{"formula": "Pd3Ti2ZrGeSi2", "sg": "Cm, monoclinic", "xc": "WC", "remark": "doubtful: it includes the strain energy of another functional's geometry", "Ti3Pd3GeSi2–Zr3Pd3GeSi2 mixing energy (Imm2 endmembers as reference) [meV per atom]": 10.74}